Computed values

| formula | system | theory | remark | result |
|---|---|---|---|---|
| the gas-phase reaction TaCl4 → TaCl3 + Cl | - | CCSD(T)//PBE0-D3(BJ) | a ground state's spin is unsure | reaction enthalpy at 298 K 409.5 kJ/mol |
| SiH2(NHtBu)2 adsorbed on bare AlN(10-10) | undissociated, 0.59 molecules/nm² | r2SCAN+rVV10 | partly dissociated, with a bond stretched by over 18% | net Bader charge on the adsorbate -0.15 e; vacuum level shift on adsorption -0.66 eV |
| isolated neutral C–F atom pair | zero of energy at infinitely separated atoms, lowest electronic state obtained | scalar-relativistic MP2 | not checked against measurements | interaction energy (0.6 Å apart) 72.90 eV; interaction energy (0.7 Å apart) 33.66 eV; interaction energy (0.8 Å apart) 13.53 eV; interaction energy (0.9 Å apart) 2.914 eV; interaction energy (1 Å apart) -2.380 eV; interaction energy (1.1 Å apart) -4.812 eV |
| gaseous TiF3(NH3)⁻ | singlet, in loosely held pieces, anion of: amminetrifluorotitanium | PBE0-D3(BJ)//ωB97X-D3(BJ) | a ground state's spin is unsure | electronic energy of the triplet relative to the singlet -0.06 eV |
| amorphous indium gallium zinc oxide with an atomic ratio of In:Ga:Zn = 1:1:2 | Ga atom (bonded to 4 O; 3.25 Å from the defect) at an O vacancy (charge 0; the missing O was bonded to 1 Ga and 2 Zn; nearest metals Ga at 1.5 Å, Zn at 1.6 Å, Zn at 1.7 Å, Zn at 3.2 Å and Ga at 3.3 Å) | LAK on r2SCAN geometries | such values missed their lab check; a learned potential made the glass | quadrupole coupling C_Q of ⁷¹Ga 13.3 MHz |
| initially unpassivated iridium (111) surface with iodine adsorbed to an areal density of 7.9 atoms/nm² | reaction 1/2 I2(g) → I(surface), cell area 0.76 nm² | RPBE//r2SCAN+rVV10 | r2SCAN+rVV10 missed its lab check | mean reaction energy (from zero up to this coverage) -0.58 eV; mean reaction energy (from 5.2 per nm² up to this coverage) 0.58 eV |
| amorphous WO3 with an OH density of 4.1 nm⁻², as a model of native W oxide | reaction O-H* + MoO2Cl2 → O-MoO2Cl* + HCl at a full inhibitor layer of butanethiol (bound by BuSH + OH* → C4H9S* + H2O; 4.1 per nm²), less one molecule per cell,, 1.46 nm² slab cell, gas phase at 10 Pa | transition-state theory on r2SCAN+rVV10 | not checked against measurements; one patch of a glass that a learned potential made; with estimated vibrations | log10 of the prefactor of the reaction from the adsorbed state in s⁻¹ (400 °C) 13.2; log10 of the rate constant of the reaction from the adsorbed state in s⁻¹ (400 °C) 4.4 |
| aqueous reaction H14F2Si10 (SMILES F[Si]1(F)[SiH]2[SiH2][SiH]3[SiH2][SiH]([SiH2]2)[SiH2][SiH]1[SiH2]3) + H2O2 → H14F2OSi10 (SMILES F[Si]1(F)O[SiH]2[SiH2][SiH]3[SiH2][SiH]([SiH2]2)[SiH2][SiH]1[SiH2]3) + H2O | purely implicit solvation in pure water, undissociated molecules at 1 M | ωB97M-V/SMD//B3LYP-D4 | checked against only a few measurements | Gibbs energy of reaction at 25 °C -519.0 kJ/mol; electronic energy of reaction -535.6 kJ/mol |
| rearranged OH-bearing amorphous Ta2O5 surface at an adsorbed HF coverage of 3.1 nm⁻² | removal of one surface atom as H2O(g), cell area 1.27 nm² | RPBE//r2SCAN+rVV10 | not checked against measurements; an upper bound; one patch of a glass that a learned potential made | removal energy (at the easiest site found, with any ligands taken from the surface) 0.59 eV |
| β-Si3N4(0001) with a NH2 coverage of 6.0 nm⁻² and a NH coverage of 6.0 nm⁻² | etch step (*N)2(*NH)SiF + H(g) → (*N)2SiF• + *NH2 (H• breaking the Si-N back bond (to *NH), from the N side), cell area 1.50 nm² | r2SCAN+rVV10 | - | zero-point correction to the adsorption energy before reaction 0.04 eV |
| (2×1)-reconstructed Si0.5Ge0.5(100) surface with each dimer atom terminated by one chlorine atom | etch step Cl2(g) → Cl (on the site's neighbour Ge and the site's own Ge) + Cl (on the site's own Ge), with the surface's Ge-Ge parted (the first reaction of Cl2 near the Ge-Si back bond of (*Ge)(*Si)GeCl2; once the site has reacted with 1 Cl2), at a site with one Ge that starts bonded to Cl at 2.18, Cl at 2.27, Si at 2.44 and Ge at 2.52 Å, 1.22 nm² cell | r2SCAN+rVV10 | includes the strain of a crowded layer; one random arrangement of the alloy | zero-point correction to the activation barrier (from the adsorbed state) 0.00 eV; zero-point correction to the transition-state energy (relative to the separated reactants) 0.02 eV; zero-point correction to the adsorption energy before reaction 0.02 eV; zero-point correction to the reaction energy (from the separated reactants to the product) 0.04 eV |
| isolated neutral He–Br atom pair | lowest-energy state found, zero impact parameter, as a function of c.m. collision energy | scalar-relativistic CCSD(T) | not checked against measurements | distance of closest approach (at 1 eV) 1.834 Å; distance of closest approach (at 3 eV) 1.512 Å; distance of closest approach (at 10 eV) 1.155 Å; distance of closest approach (at 30 eV) 0.858 Å; distance of closest approach (at 100 eV) 0.608 Å; distance of closest approach (at 300 eV) 0.4056 Å |